Calculated properties

Formula, Symmetry, System, Theory, Remark, Hole conductivity effective mass (directional harmonic mean) [mₑ]
zabuyelite (Li2CO3), C2/c, -, PBEsol, doubtful, 5.251
TiSi₃O₈, No. 12, ε_biax = +0.75% in the (010) plane, LDA, -, 1.599
MgSiAs2O8, Amm2, -, r2SCAN, doubtful, 2.946
NaNbSe₂, No. 194, -, r2SCAN, -, 0.734
GeSi₂, No. 164, uniaxially strained by +1.2% along [11̄00], PBE, -, 0.168
BaB₂ZrO₆, No. 148, ε_biax = -1% in the (0001) plane, optB88-vdW, -, 4.149
Ni₃TeO₆, No. 146, -, r2SCAN, doubtful, 3.960
LiMg₆GaO₈, No. 123, "[110] axis strained by +2%, remaining dimensions unchanged", MS2, doubtful, 1.390